Computed values

hexagonal ZrB2 (zirconium boride) in No. 191, vacancy-mediated migration of manganese, replacing zirconium, with a zirconium-site vacancy as its partner; RPBE on r2SCAN geometries (remark: not checked against measurements; may not be converged with the cell's size); solute-vacancy binding energy (positive if they attract): -0.02 eV
amorphous In-Ga-Zn oxide (In:Ga:Zn = 10:1:1), O atom (bonded to 2 In and 1 Ga; 2.79 Å from the defect) at interstitial H (charge -1; as H on metal; nearest metals In at 1.7 Å, In at 2.0 Å, In at 3.1 Å, In at 3.5 Å and Ga at 3.7 Å); HSE06 on r2SCAN geometries (remark: such values missed their lab check; a learned potential made the glass; usually not the lowest form at this charge); quadrupole coupling C_Q of ¹⁷O: 5.51 MHz
aqueous-phase B–O bond scission by H2O, assisted by NH3, in the BF2–OSi(OH)3 cluster model of borosilicate glass, 3 additional explicit H₂O, etchant at 1 mol L⁻¹, associative reaction path; LC-ωPBE-D3(BJ)/SMD//B3LYP-D4 (remark: this method missed its lab check; the change with temperature is unreliable; rough, as its top isn't a saddle); log10 of the Eyring rate per bond in s⁻¹ (80 °C, 1 mol/L of etchant): 0.1
tetragonal Zn2SnO4 (zinc tin oxide) in No. 91, tantalum dopant on a zinc site (Ta_{Zn}), 4a site, 6-fold coordinated by O, average neighbour distance 2.13 Å, with elemental reservoirs; HSE06 (remark: a lower state may be missing; a hybrid suits this metal reservoir poorly; not checked against measurements); formation energy with Fermi level in mid gap: -4.92 eV; most stable charge with Fermi level in mid gap: 3 e; formation energy with Fermi level at valence band top (charge +3): -9.89 eV; formation energy with Fermi level at valence band top (charge +2): -6.79 eV